{"formula": "ZrS", "sg": "P4/nmm", "case": "(001) in-plane biaxial strain of +2%, no out-of-plane cell relaxation", "xc": "HSE03", "remark": "doubtful", "electronic density of states near the Fermi level (within about 0.2 eV) [states/eV per atom]": 0.582, "average Fermi velocity [10⁵ m/s]": 5.301}
{"formula": "BaSrH3Cl", "sg": "C2/m", "xc": "optB88-vdW", "remark": "doubtful: it includes the strain energy of another functional's geometry", "ΔH_f [eV per atom]": -1.22}
{"formula": "Hf2AgCu", "sg": "P4mm", "xc": "DFT-PBEsol", "B_0 [GPa]": 135}
{"formula": "Ag2AlBSe4", "sg": "I-4", "xc": "DFT (LDA)", "effective mass of electrons [m0]": 0.13}